DFT results

crystal, space group, case, theory, remark, result
HfO2, Pca21, "Y on Hf's site, net spin 2 μB at charge +1 and 1 μB at charge 0", HSE06 hybrid DFT, the same atoms are lower as another defect; from an extrapolated curve; such values missed their lab check, "Franck–Condon shift dFC in charge state +1, from the geometry of charge state 0 0.99 eV; Huang–Rhys factor in charge state +1, starting from the geometry of charge state 0 29"
wurtzite gallium nitride, "P63mc, #186", "point defect N(i), net spin 2 μB at charge +1 and 1 μB at charge 0", r2SCAN meta-GGA, such values missed their lab check, "Franck–Condon shift dFC in charge state +1, from the geometry of charge state 0 0.95 eV; Huang–Rhys factor in charge state +1, starting from the geometry of charge state 0 27; energy of the effective phonon mode at charge +1, 1D configuration coordinate for the +1/0 transition 31 meV; Franck–Condon shift dFC in charge state 0, from the geometry of charge state +1 0.81 eV; Huang–Rhys factor in charge state 0, starting from the geometry of charge state +1 22; energy of the effective phonon mode at charge 0, 1D configuration coordinate for the +1/0 transition 33 meV"